Calculated properties

Task: estimate the BEEF-vdW result for Mn$_{2}$VTiS$_{8}$ [#2] (remark: doubtful: it includes the strain energy of another functional's geometry).
Answer: mixing energy relative to TiMnS$_{4}$ and VMnS$_{4}$ in the C2/m structure 4.532 meV/atom